First-principles data

Hf3WO8 (Immm) by HSE06 (remark: doubtful) → calculated E_g^dir 0.916 eV
PbCd2S3 (Imm2), +4.5% [001] uniaxial strain, lateral dimensions fixed by HISS → calculated E_g^dir 2.923 eV
CsK2I3 (P-3m1) by HSE06 → calculated E_g^dir 4.808 eV
RbYS2 (R3m) by LDA → calculated E_g^dir 2.799 eV
ordered Rb0.25K0.75NaS (I4mm) by SCAN0 → calculated E_g^dir 4.495 eV
CaZn7O8 (P3m1) by PBE0 → calculated E_g^dir 3.499 eV
LiZrIrPb (F-43m) by WC → calculated E_g^dir 1.637 eV
ZnN6 (C2) by MS2 → calculated E_g^dir 4.226 eV
SiS2 (P3_221), under 3 GPa by r²SCAN → calculated E_g^dir 2.831 eV
ZrS2 (P63mc), -4.5% biaxial strain in the (0001) plane, other dimensions held by BEEF-vdW → calculated E_g^dir 1.557 eV
Al4N3P (Pm), (001) in-plane biaxial strain of +3% by HISS → calculated E_g^dir 2.174 eV, elastic strain energy 21.86 meV atom⁻¹, ⟨σ_∥⟩ (tension positive) 9.241 GPa
Al5C3N (P6_3mc), (0001) in-plane biaxial strain of +2% by Hartree-Fock → calculated E_g^dir 8.822 eV
ScKTe2 (P-3m1) by B1WC → calculated E_g^dir 2.098 eV
Ge2N2O (Cmc2_1), (001) in-plane biaxial strain of -0.8% by HSE06 → calculated E_g^dir 4.719 eV
Na3Sc2AlSb3H3 (R3) by r2SCAN+SOC → calculated E_g^dir 0.908 eV
SrCa2NP (P4/mmm) by mBEEF → calculated E_g^dir 0.970 eV